First-principles data

| Compound | Method | HSE06 mean altermagnetic band splitting [eV] |
|---|---|---|
| double perovskite Sr₂YOsO₆ | a study of an altermagnet's splitting in HSE06 (with r2SCAN's k-mesh correction) | 0.013 |